Simulation summary

Q: What does DFT (PBEsol) give for a neutral O vacancy (6-fold site) in Sr6NbO8 (space group Fm-3m) (30-atom cell)?
A: The mean density of states in a window of roughly ±0.4 eV centred on E_F is 0.365 states/eV per atom.

Q: What does DFT (PBEsol) give for the Sn_Ni defect (4-fold site) in Cu1 Ni5 Se8 (space group F-43m) (20% Sn)?
A: The mean density of states in a window of roughly ±0.4 eV centred on E_F is 0.574 states/eV per atom.

Q: What does r2SCAN+D3(BJ)+SOC give for Ag3 Li2 Lu1 (space group P-3m1)?
A: The mean density of states in a window of roughly ±0.4 eV centred on E_F is 0.456 states/eV per atom.

Task: estimate the DFT (PBEsol) result for the Ti_Nb defect in Fe1 Nb6 Sn1 (space group Pm-3) (1 in 24) (remark: doubtful).
Answer: mean density of states in a window of roughly ±0.4 eV centred on E_F 0.974 states/eV per atom, degree of spin polarisation around E_F 1.11 %, total magnetization of the cell 0.279 μB and largest on-site spin moment 1.197 μB

Q: What does DFT (PBEsol) give for the Nb_Ni defect in Ni (1 in 27)?
A: The mean density of states in a window of roughly ±0.4 eV centred on E_F is 1.448 states/eV per atom, the degree of spin polarisation around E_F is -52.01 % and the largest on-site spin moment is 0.615 μB.

Task: estimate the DFT (r2SCAN) result for the Ru_V defect in L10 VRh (1 in 16) (remark: doubtful: the cells may be in different spin or electronic states, so their differences needn't come from the stated change).
Answer: mean density of states in a window of roughly ±0.4 eV centred on E_F 0.950 states/eV per atom

Q: What does SG4 give for In3 Sc1 Ti3 (space group P6₃/m)?
A: The mean density of states in a window of roughly ±0.4 eV centred on E_F is 1.045 states/eV per atom.

Q: What does DFT (PBEsol) give for the Nb_Ta defect in C4 Si1 Ta1 Ti6 (space group P-6m2) (1 in 4)?
A: The mean density of states in a window of roughly ±0.4 eV centred on E_F is 0.449 states/eV per atom.

Task: estimate the DFT (PBEsol) result for As3 In6 P2 Sb1 (space group P2/m).
Answer: mean density of states in a window of roughly ±0.4 eV centred on E_F 0.467 states/eV per atom

Q: What does DFT (r2SCAN) give for Al6 Co5 Ni1 (space group P2/m)?
A: The mean density of states in a window of roughly ±0.4 eV centred on E_F is 0.512 states/eV per atom.

Q: What does DFT (PBEsol) give for the neutral Vac_La defect in La1 P2 Y1 (space group R-3m) (28-atom cell)?
A: The mean density of states in a window of roughly ±0.4 eV centred on E_F is 0.435 states/eV per atom.

Q: What does r2SCAN-L give for the neutral Vac_Ag defect in Ag3 Pd2 Pt1 (space group P-3m1) (36-atom cell)?
A: The mean density of states in a window of roughly ±0.4 eV centred on E_F is 0.703 states/eV per atom.